crystal, space group, theory, result
SrFe2O4, No. 40, DFT (r2SCAN), highest magnetic moment on any atom 3.48 μ_B; magnetization 0.00 T; E(lowest non-FM order) − E(FM) -441 meV per magnetic atom
Ba4InNbO8, No. 129, DFT (r2SCAN), volume per atom 16.6 Å^3/atom